Computed values

BxAl1−xN (x = 0.946) (space group #194), substitutionally disordered alloy; r2SCAN+rVV10 (remark: The cell didn't keep the structure that is given, since its atoms moved up to 1.0 Å from their sites, so its values are those of a distorted form); alloy formation energy relative to the end members: 61.5 meV/atom; regular solution parameter Ω: 2.425 eV per shared site; mass per unit volume: 2.37 g/cc; relative volume of mixing ΔV_mix/V_Vegard: 0.4 %
Sn2CaO5 (space group #2), (010) surface, outermost layer O, subsurface O and Ca, from the bulk band edges; HSE06; ionization potential (IP): 7.5 eV
TaIrO4 (space group #109), neutral vacant Ir site, μ_Ir at the Ir-rich limit; r2SCAN; defect formation enthalpy ΔH_f: 0.2 eV
Ge2O3(SO4) (space group Pmn21); r2SCAN+rVV10; V/N: 14 Å3/atom
ordered GeTe0.5Se0.5 (space group #6), N substituting for Se, at the allowed chemical potentials that minimize its formation energy; r2SCAN+rVV10 with HSE06 band edges; formation energy for E_F in the middle of the band gap: 1.76 eV
Ga2GeSe (space group #122), B substituting for Ge; r2SCAN with HSE06 band edges; (0/−) defect level above the top of the valence band: 0.03 eV; (0/−) defect level below the bottom of the conduction band: 1.17 eV
Zr(C2O4)(OH)2 (space group #15), (11-1) surface, outermost layer H, subsurface O, from the bulk band edges; r2SCAN; ionization potential (IP): 7.4 eV
YAG (Al5Y3O12), vacant Y site; r2SCAN with HSE06 band edges; unpaired electron number in the q = -2 state: 1; unpaired electron number in the q = -3 state: 0.00
Tl2SnB2O6 (space group #166); r2SCAN+rVV10; distance between the nearest boron and oxygen atoms: 1.37 Å; distance between the nearest tin and oxygen atoms: 2.04 Å; distance between the nearest thallium and oxygen atoms: 2.85 Å
Zr3Sr2O8 (space group #12), Sr-on-Zr antisite, site multiplicity 4, Wyckoff letter h, frac. coords 0 0.26 0.5; HSE06; (3+/2+) defect level above the top of the valence band: 0.43 eV; (3+/2+) defect level below the bottom of the conduction band: 5.08 eV; (2+/−) defect level above the top of the valence band: 0.94 eV; (2+/−) defect level below the bottom of the conduction band: 4.56 eV; (−/2−) defect level above the top of the valence band: 1.33 eV; (−/2−) defect level below the bottom of the conduction band: 4.18 eV
ordered Mg0.5Zn0.5Te (space group #115), vacant Zn site, at the allowed chemical potentials that minimize its formation energy; r2SCAN+rVV10 with HSE06 band edges (remark: further charges may be stable); formation energy (charge +3, Fermi level at VBM): 1.89 eV; formation energy (charge +2, Fermi level at VBM): 1.63 eV; formation energy (charge 0, Fermi level at VBM): 2.19 eV; formation energy (charge -1, Fermi level at VBM): 2.46 eV; formation energy (charge -2, Fermi level at VBM): 3.61 eV
BaNiZrS3 (space group Cmcm), (130) surface, ending in Ni over Ba; r2SCAN; mean in-plane tensile surface stress: 0.7 N/m